SevenNet-l3i5 (machine-learned potential) run on Ba2ScO3F in P4/nmm (remark: without LO-TO splitting) finished: top optical phonon = 576 cm-1
HSE06 hybrid DFT run on NaAgYInI6 in #146, +1% biaxial strain in the (0001) plane (remark: without LO-TO splitting) finished: top optical phonon = 155 cm-1
r2SCAN meta-GGA run on CdHfO3 (cadmium hafnate) in #148 (remark: without LO-TO splitting) finished: top optical phonon = 655 cm-1
rVV10 run on BiSbSTeSe in Cm, +2% biaxial strain in the (100) plane, other dimensions held (remark: without LO-TO splitting) finished: top optical phonon = 205 cm-1
r2SCAN meta-GGA run on MoNi5 in #65, at 4 GPa (remark: without LO-TO splitting) finished: top optical phonon = 282 cm-1
r2SCAN meta-GGA run on Ba2HfTiRh2As4 in #21, on the lattice of Ba2HfTiRh2P4 (remark: without LO-TO splitting) finished: top optical phonon = 310 cm-1
SevenNet-l3i5 (machine-learned potential) run on CaLaPdZn2 in #44, +2.4% biaxial strain in the (100) plane (remark: without LO-TO splitting) finished: top optical phonon = 199 cm-1
HSE06 hybrid DFT run on LaTi2PdAu in #107, on the lattice of LaTi2PdRh (remark: without LO-TO splitting) finished: top optical phonon = 271 cm-1